Simulation summary

Formula  Case  Theory  r(W–H) for the bond being broken [Å]  W–H Mayer BO (bond being broken)  r(Al–N) for the bond being broken [Å]  Al–N Mayer BO (bond being broken)  W-N distance (forming bond) [Å]  Mayer bond index for the forming W-N bond
the transition state of the gas-phase ligand exchange WH2Cp2 + Al(N(CH3)2)3 → WH(N(CH3)2)Cp2 + AlH(N(CH3)2)2  singlet path  ωB97X-D3(BJ)  2.38  0.27  1.87  0.77  2.86  0.26